DFT results

According to r²SCAN+rVV10, glassy ZrO2-HfO2-Nb2O5-SrO (molar ratio 40.7:29.4:13:16.9) (remark: a learned potential made the glass) has a harmonic heat capacity at 100 K of 0.163 kJ/(kg K), a harmonic heat capacity at 150 K of 0.245 kJ/(kg K), a harmonic heat capacity at 200 K of 0.308 kJ/(kg K), a harmonic heat capacity at 250 K of 0.354 kJ/(kg K), a harmonic heat capacity at 300 K of 0.388 kJ/(kg K) and a harmonic heat capacity at 400 K of 0.432 kJ/(kg K).
At the r²SCAN+rVV10 level, amorphous Hf56Al35Si9 oxide (remark: a learned potential made the glass) shows a harmonic heat capacity at 100 K of 0.132 kJ/(kg K), a harmonic heat capacity at 150 K of 0.206 kJ/(kg K), a harmonic heat capacity at 200 K of 0.267 kJ/(kg K), a harmonic heat capacity at 250 K of 0.315 kJ/(kg K), a harmonic heat capacity at 300 K of 0.352 kJ/(kg K) and a harmonic heat capacity at 400 K of 0.402 kJ/(kg K).